First-principles data

At the HSE06 level, ZrTiIr6 in No. 225 (under uniaxial strain of +1.6% in the [001] direction) shows a mean density of states in a window of roughly ±0.2 eV centred on EF of 0.499 states/eV per atom.
According to SCAN, WIr2Co in No. 139 has a mean density of states in a window of roughly ±0.2 eV centred on EF of 0.443 states/eV per atom, an average Fermi velocity of 5.461 10⁵ m/s, a spin polarization near EF of 0.70 % and a largest local magnetic moment (spin contribution) of 1.804 Bohr magnetons.
At the HSE06 level, Sr2Bi2O7 in No. 12 shows a calculated bandgap of 2.59 eV.
According to r2SCAN+D3(BJ), W2V2SSe7 in No. 156 has a formation energy per atom of -0.76 eV atom⁻¹.
According to r2SCAN0, Na2O in No. 227 (under biaxial strain of +2% in the (111) plane) has a calculated minimum direct energy gap of 3.186 eV, an E_strain of 2.515 meV atom⁻¹ and an avg. in-plane stress (+ = tension) of 0.462 GPa.
According to SevenNet-l3i5 (machine-learned potential), Nb2Mo5 in I4/mmm has an incompressibility of 220 GPa.
At the HSE06 level, Ga3BP4 in No. 38 shows a calculated bandgap of 1.59 eV.
At the PBEsol level, Tl2YBiS4 in No. 74 shows a formation energy per atom of -0.85 eV atom⁻¹.